First-principles data

Q: What does r2SCAN+rVV10 give for tetragonal Cu2HgSiTe4 (001)/orthorhombic CaNb2O4 (100)?
A: The work of separation is 1.13 J/m², the shortest distance across is 2.67 Å and the interface dipole is 0.71 eV.

Task: estimate the r2SCAN+rVV10 with HSE06 band edges result for LiYF4 (112) with a Ti (0001) overlayer.
Answer: electron barrier 3.13 eV

Q: What does r2SCAN with HSE06 band edges give for BeTe (001) contacted by ZrH (remark: this method failed its lab check)?
A: The electron barrier is 1.27 eV and the hole barrier is 1.14 eV.

Task: estimate the r2SCAN+rVV10 with HSE06 band edges result for C15 MgCu2 (111)/cubic GeTe (111) (remark: this method failed a lab check: a barrier's change between two metals on one substrate).
Answer: electron barrier 0.37 eV and hole barrier -0.09 eV